amorphous InGaZnO4 quenched at 270 K/ps, O atom (bonded to 2 In and 1 Ga; 3.92 Å from the defect) at an O vacancy holding one H (charge +1; as H on metal; the missing O was bonded to 2 In, 1 Ga and 1 Zn; nearest metals In at 2.0 Å, Zn at 2.2 Å, In at 2.8 Å, Ga at 3.3 Å and Ga at 3.5 Å) by LAK on r2SCAN geometries (remark: such values missed their lab check; a learned potential made the glass; includes a lasting rearrangement of the glass) => ¹⁷O QCC (C_Q) 3.94 MHz